amorphous indium gallium zinc oxide with an atomic ratio of In:Ga:Zn = 2:3:1, Ga atom (bonded to 4 O; 3.75 Å from the defect) at interstitial H (charge -1; as H on metal; nearest metals In at 1.9 Å, In at 1.9 Å, In at 2.8 Å, Ga at 3.0 Å and Ga at 3.1 Å) | r2SCAN (remark: such values missed their lab check; a learned potential made the glass; usually not the lowest form at this charge; includes a lasting rearrangement of the glass) | ⁷¹Ga quadrupole coupling C_Q (eQV_zz/h) 11.2 MHz | EFG asymmetry parameter η 0.35
amorphous-phase Ga2O3, Ga atom (with a share of the trapped electrons; neighbours O at 1.89, 1.90 and 1.90 Å; nearest metal Ga at 2.44 Å; 3.6 Å from the defect) at interstitial H (charge -1; as a hydroxyl; nearest metals Ga at 2.4 Å, Ga at 2.5 Å, Ga at 2.6 Å, Ga at 2.6 Å and Ga at 2.9 Å) | LAK on r2SCAN geometries (remark: such values missed their lab check; a learned potential made the glass; metals trap two of the electrons; includes a lasting rearrangement of the glass) | ⁷¹Ga quadrupole coupling C_Q (eQV_zz/h) -28.9 MHz | EFG asymmetry parameter η 0.36
amorphous indium gallium zinc oxide with an atomic ratio of In:Ga:Zn = 1:4:1, Ga atom (neighbours O at 1.84, 1.90, 1.96 and 1.96 Å; H at 1.70 Å; nearest metal Ga at 3.20 Å; 1.7 Å from the defect) at interstitial H (charge -1; as H on metal; nearest metals Ga at 1.7 Å, Ga at 1.8 Å, Ga at 2.7 Å, Ga at 2.9 Å and Zn at 3.2 Å) | LAK on r2SCAN geometries (remark: such values missed their lab check; a learned potential made the glass; usually not the lowest form at this charge) | ⁷¹Ga quadrupole coupling C_Q (eQV_zz/h) 15.3 MHz | EFG asymmetry parameter η 0.44
amorphous In-Ga oxide (In:Ga = 1:5), Ga atom (bonded to 4 O at 1.81 to 1.89 Å) (the lower in coupling of 2 such), defect-free, quenched sample 4 | LAK on r2SCAN geometries (remark: such values missed their lab check; a learned potential made the glass) | ⁷¹Ga quadrupole coupling C_Q (eQV_zz/h) 17.6 MHz
amorphous Ga-Zn oxide (Ga:Zn = 5:1), Ga atom (bonded to 5 O at 1.83 to 2.05 Å), defect-free, quenched sample 4 | LAK on r2SCAN geometries (remark: such values missed their lab check; a learned potential made the glass) | ⁷¹Ga quadrupole coupling C_Q (eQV_zz/h) 13.7 MHz
amorphous GaZnO_x (Ga/Zn = 2/1), Ga atom (bonded to 4 O; 2.38 Å from the defect) at interstitial H (charge +1; as a hydroxyl; nearest metals Zn at 2.3 Å, Ga at 2.4 Å, Zn at 2.5 Å, Ga at 2.7 Å and Ga at 3.2 Å) | r2SCAN (remark: such values missed their lab check; a learned potential made the glass; includes a lasting rearrangement of the glass) | ⁷¹Ga quadrupole coupling C_Q (eQV_zz/h) 12.8 MHz | EFG asymmetry parameter η 0.61
amorphous GaZnO_x (Ga/Zn = 1/1), Ga atom (bonded to 4 O; 3.22 Å from the defect) at an O vacancy holding one H (charge -1; as H on metal; the missing O was bonded to 1 Ga and 3 Zn; nearest metals Zn at 1.7 Å, Zn at 1.9 Å, Ga at 2.2 Å, Zn at 2.6 Å and Ga at 3.2 Å) | r2SCAN (remark: such values missed their lab check; a learned potential made the glass; metals trap two of the electrons) | ⁷¹Ga quadrupole coupling C_Q (eQV_zz/h) 15.4 MHz | EFG asymmetry parameter η 0.66
amorphous In-Ga-Zn oxide (In:Ga:Zn = 1:2:1), Ga atom (bonded to 5 O; 3.34 Å from the defect) at an O vacancy holding one H (charge +1; as H on metal; the missing O was bonded to 2 In, 1 Ga and 1 Zn; nearest metals Zn at 2.0 Å, In at 2.2 Å, In at 2.3 Å, Ga at 2.5 Å and In at 3.3 Å) | r2SCAN (remark: such values missed their lab check; a learned potential made the glass) | ⁷¹Ga quadrupole coupling C_Q (eQV_zz/h) 13.1 MHz | EFG asymmetry parameter η 0.57